Calculated properties

Rh1 Ru2 Ta1 [P4/mmm, no. 123] by GGA-PBEsol => resistivity times mean free path, ρλ (mean over directions) 5.807 10⁻¹⁶ Ω m², resistivity times mean free path, ρλ (in the basal plane) 5.788 10⁻¹⁶ Ω m², resistivity times mean free path, ρλ (along c) 5.846 10⁻¹⁶ Ω m², Poisson's ratio (Hill average) 0.284, longitudinal speed of sound in a polycrystal 5.977 km/s, transverse speed of sound in a polycrystal 3.282 km/s
VNbCS [R3m] by GGA-PBEsol (remark: without LO-TO splitting) => highest zone-center phonon 676 cm⁻¹